Simulation summary

clean (0001) facet of Ru, reaction NMe3 → C3H8N* + H* (by C-H scission; NMe3 = trimethylamine), 1.01 nm² cell by r²SCAN+rVV10 -> qB(reacting Ru, TS) from Bader charge analysis 0.05 e, qB(reacting C, TS) from Bader charge analysis 0.14 e, qB(reacting H, TS) from Bader charge analysis -0.03 e